Q: What does transition-state theory on optB88-vdW//r2SCAN+rVV10 give for the reaction Ru(tmm)(CO)3 → Ru(tmm)(CO)2* + CO* (Ru(tmm)(CO)3 = tricarbonyl(trimethylenemethane)ruthenium) at a full inhibitor layer of aniline (bound by aniline → aniline*; 1.8 per nm²) on bare Pt(111) (1.67 nm² cell, gas at 10 Pa) (remark: not checked against measurements; from a constrained structure, not a true saddle; the inhibitors move aside, over an unknown barrier; the top may be a constrained point on the way into the layer; with estimated vibrations)?
A: The k_B T² d ln k/dT for the reaction from the adsorbed state at 250 °C is 0.65 eV, the log10 of the backward rate constant (s⁻¹) at 250 °C is -8.5 and the log10 γ (γ = reaction probability per collision) at 250 °C is -5.3.

Q: What does transition-state theory on optB88-vdW//r2SCAN+rVV10 give for the reaction [C6H6N]* + Si(OH)(OtBu)3 → OH* + [C6H6N]Si(OtBu)3* (Si(OH)(OtBu)3 = tris(tert-butoxy)(hydroxy)silane) at a full inhibitor layer of aniline (bound by aniline → C6H6N* + ½ H2; 2.6 per nm²) on clean molybdenum (110) surface (1.54 nm² surface unit cell, gas-phase pressure of 10 Pa) (remark: not checked against measurements; with estimated vibrations)?
A: The k_B T² d ln k/dT for the reaction from the adsorbed state at 250 °C is 2.39 eV, the log10 of the surface reaction rate constant relative to the adsorbed state, k in s⁻¹, T = 250 °C is -10.9, the log10 of the backward rate constant (s⁻¹) at 250 °C is -3.5 and the log10 of the site-normalised forward rate (s⁻¹) at 250 °C, reverse step neglected is -16.2.

Q: What does transition-state theory on optB88-vdW//r2SCAN+rVV10 give for the reaction [I]* + Ru(EtCp)2 → EtCp* + [I]Ru(EtCp)* (Ru(EtCp)2 = bis(ethylcyclopentadienyl)ruthenium) at a full inhibitor layer of iodoethane (bound by EtI → C2H5* + I*; 1.7 per nm²), less one molecule per cell, on bare TiN(100) (1.78 nm² cell, gas at 10 Pa) (remark: not checked against measurements; with estimated vibrations)?
A: The k_B T² d ln k/dT for the reaction from the adsorbed state at 250 °C is 1.81 eV, the log10 of the surface reaction rate constant relative to the adsorbed state, k in s⁻¹, T = 250 °C is -3.9, the log10 of the backward rate constant (s⁻¹) at 250 °C is 5.9 and the log10 of the site-normalised forward rate (s⁻¹) at 250 °C, reverse step neglected is -4.1.

Q: What does transition-state theory on ωB97M-V//r2SCAN+rVV10 give for the reaction Ru(tmm)(CO)3 → Ru(tmm)(CO)2* + CO (Ru(tmm)(CO)3 = tricarbonyl(trimethylenemethane)ruthenium) on α-cristobalite SiO2(101) with 4.9 NH2 per nm² (1.63 nm² cell, gas at 10 Pa) (remark: r2SCAN+rVV10 missed its lab check on sticking probabilities; a lower path may exist; the slab has a lower form; the surface is metastable, as it has a lower form)?
A: The k_B T² d ln k/dT for the reaction from the adsorbed state at 250 °C is 1.51 eV, the log10 of the surface reaction rate constant relative to the adsorbed state, k in s⁻¹, T = 250 °C is -1.5, the log10 of the backward rate constant (s⁻¹) at 250 °C is 4.0 and the log10 γ (γ = reaction probability per collision) at 250 °C is -13.8.

Task: estimate the transition-state theory on r2SCAN+rVV10 result for the reaction O-H* + Mo(cht)(CO)3 → O-Mo(CO)3(cht·H)* (Mo(cht)(CO)3 = tricarbonyl(cycloheptatriene)molybdenum) on amorphous WO3 with 4.1 OH per nm² (a model of tungsten's native oxide) (1.46 nm² cell, gas at 10 Pa) (remark: this method missed its lab check on sticking probabilities; a lower path may exist; one patch of a glass that a learned potential made).
Answer: k_B T² d ln k/dT for the reaction from the adsorbed state at 250 °C 0.88 eV, base-10 logarithm of the Arrhenius A factor for reaction from the adsorbed precursor state in s⁻¹ at 250 °C 12.6, log10 of the surface reaction rate constant relative to the adsorbed state, k in s⁻¹, T = 250 °C 4.1, log10 of the backward rate constant (s⁻¹) at 250 °C 2.6 and log10 of the site-normalised forward rate (s⁻¹) at 250 °C, reverse step neglected -1.9

Q: What does transition-state theory on HSE06-D3(BJ)//r2SCAN+rVV10 give for the reaction Hf(NO3)4 → Hf(NO3)3* + NO3* at a full inhibitor layer of (dimethylamino)trimethylsilane (bound by SiMe3(NMe2) + H* → SiC3H9* + C2H7N; 2.5 per nm²) on amorphous HfO2 with 6.7 OH/nm² (1.19 nm² surface unit cell, gas-phase pressure of 10 Pa) (remark: not checked against measurements; from a constrained structure, not a true saddle; one patch of a glass that a learned potential made; the top may be a constrained point on the way into the layer; the top of the way in, as none of the reaction's own was located; with estimated vibrations)?
A: The k_B T² d ln k/dT for the reaction from the adsorbed state at 250 °C is 0.68 eV, the log10 of the surface reaction rate constant relative to the adsorbed state, k in s⁻¹, T = 250 °C is 3.5, the log10 of the backward rate constant (s⁻¹) at 250 °C is 4.7 and the log10 of the site-normalised forward rate (s⁻¹) at 250 °C, reverse step neglected is -4.5.

Q: What does transition-state theory on rev-vdW-DF2//r2SCAN+rVV10 give for the reaction N-H* + Ru(EtCp)2 → N-Ru(EtCp)* + EtCpH (Ru(EtCp)2 = bis(ethylcyclopentadienyl)ruthenium) at a full inhibitor layer of (3-aminopropyl)triethoxysilane (bound by APTES → SiC9H22NO3* + H*; 1.7 per nm²) on amorphous Si3N4 with 4.3 NH2 and 4.3 NH per nm² (1.16 nm² cell, gas at 10 Pa) (remark: not checked against measurements; an unconfirmed saddle; its edge-sharing tetrahedra may be unusually reactive; one patch of a glass that a learned potential made; the reference layer relaxed to a lower form; the slab has a lower form; with estimated vibrations)?
A: The k_B T² d ln k/dT for the reaction from the adsorbed state at 250 °C is 2.63 eV, the log10 of the surface reaction rate constant relative to the adsorbed state, k in s⁻¹, T = 250 °C is -12.4, the log10 of the backward rate constant (s⁻¹) at 250 °C is 11.1 and the log10 γ (γ = reaction probability per collision) at 250 °C is -24.2.

Q: What does transition-state theory on r2SCAN+rVV10 give for the reaction HfCl4 → HfCl4 (which only trades Cl with the surface, and is left with no bond to it) on c(2×2)-Cl phase on Cu(100), half a monolayer in the fourfold hollow sites (1.01 nm² surface unit cell, gas-phase pressure of 10 Pa) (remark: this method missed its lab check on sticking probabilities)?
A: The k_B T² d ln k/dT for the reaction from the adsorbed state at 250 °C is 1.07 eV, the base-10 logarithm of the Arrhenius A factor for reaction from the adsorbed precursor state in s⁻¹ at 250 °C is 11.4, the log10 of the surface reaction rate constant relative to the adsorbed state, k in s⁻¹, T = 250 °C is 1.1 and the log10 of the site-normalised forward rate (s⁻¹) at 250 °C, reverse step neglected is -7.6.